Simulation summary

[HISS] threefold-coordinated Si atom with one dangling bond and three Si neighbours, near the interface between Al2O3 and Si(001), 0.5 Å into the Si from interface 2, the lower (001) face of Si against Al2O3, total charge 0, reaction: Si-H + HF → Si-F + H2 (remark: one path at one site in one model; not checked against measurements): IS energy vs. isolated neutral passivated site + HF(g) = -0.04 eV, transition-state energy relative to the isolated neutral passivated site and gas-phase HF = 1.48 eV, energy of the final state with respect to the neutral passivated site alone and a free HF molecule = -0.60 eV, ΔE(∞), reactants and products each at infinite separation = -0.91 eV
[HSE06 hybrid DFT] unsaturated Ga bond with As_2O back-bonds near the interface of Al2O3 on cation-terminated In0.5Ga0.5As(001), 0.5 Å into the In0.5Ga0.5As from interface 1, the upper cation-terminated (001) face of In0.5Ga0.5As against Al2O3, total charge 0, reaction: Ga-H + HF → Ga-F + H2 (remark: one path at one site in one model; not checked against measurements): IS energy vs. isolated neutral passivated site + HF(g) = -0.19 eV, transition-state energy relative to the isolated neutral passivated site and gas-phase HF = 0.28 eV, energy of the final state with respect to the neutral passivated site alone and a free HF molecule = -0.67 eV, ΔE(∞), reactants and products each at infinite separation = -0.76 eV